First-principles data

Compound; Space group; Case; Theory; Calculated VBM–CBM gap [eV]
K3BAs2; C2/c; (110) surface, 6.3 Å film; DFT-HSE06; 1.72
monoclinic ordered CdS0.75Se0.25; Cm; -; DFT-HSE06; 1.71